Calculated properties

Rh dissolved in ZrB2 (P6/mmm, hexagonal) (element-rich limits at μi = μi(pure element) or where a vacancy formation energy reaches zero, other compounds neglected) was studied in optB86b-vdW on r2SCAN geometries (remark: the same calculation in r2SCAN missed its lab check; may not be converged with the cell's size; this route is in doubt), where its equilibrium activation energy Q for diffusion via Zr vacancies in the Zr-rich limit, measured from its lowest-energy site equals 11.65 eV and its equilibrium Ea for Zr-vacancy-assisted diffusion from the ground-state site, B-rich equals 6.43 eV. Nb dissolved in ZrC (Fm-3m, cubic) (element-rich limits at μi = μi(pure element) or where a vacancy formation energy reaches zero, other compounds neglected) was studied in DFT-r2SCAN (remark: this method missed its lab check; this route is in doubt), where its equilibrium activation energy Q for diffusion via Zr vacancies in the Zr-rich limit, measured from its lowest-energy site equals 12.51 eV and its equilibrium Ea for Zr-vacancy-assisted diffusion from the ground-state site, C-rich equals 11.37 eV.